Simulation summary

Q: What does rev-vdW-DF2 give for the reaction AlH3(N(CH3)3)* → AlH3* + N(CH3)3* on Ir(111) precovered with 3.1 acac per nm² (1.61 nm² cell, acac: acetylacetonate) (remark: this method missed its lab check on clean surfaces' barriers; the layer has a lower arrangement that the search missed; the barrier may be far too high, as the path may not begin at the reactant's lowest pose; the layer rearranges into a higher form than its reference, and a lower one may exist; the search may have missed a lower arrangement of the layer; any barrier to entering the layer is left out; only an estimate, as no saddle converged)?
A: The transition-state energy relative to the gas-phase reactant is -1.95 eV.

Task: estimate the RPBE//rev-vdW-DF2 result for CH3CH2OH* → CH3CHOH* + H* on EtCp-precovered Rh(111) (1.9 EtCp/nm²) (1.57 nm² cell) (remark: any barrier to entering the layer is left out).
Answer: transition-state energy relative to the gas-phase reactant 0.83 eV

Task: estimate the optB88-vdW//rev-vdW-DF2 result for the reaction N2H4* → NH2NH* + H* on Ru(0001) precovered with 1.3 chd per nm² (1.59 nm² cell, chd: 1,3-cyclohexadiene) (remark: the same calculation in rev-vdW-DF2 missed its lab check on clean surfaces' barriers; the search may have missed a lower arrangement of the layer; any barrier to entering the layer is left out).
Answer: transition-state energy relative to the gas-phase reactant -0.53 eV

Task: estimate the RPBE//rev-vdW-DF2 result for Mo((CH3)3CN)2(N(CH3)2)2* → Mo((CH3)3CN)2(CH3NCH2)(N(CH3)2)* + H* on Mo(321) at an B precoverage of 16.2 nm⁻² (1.67 nm² cell) (remark: the barrier may be far too high, as the path may not begin at the reactant's lowest pose; only an estimate, as no saddle converged).
Answer: transition-state energy relative to the gas-phase reactant 0.85 eV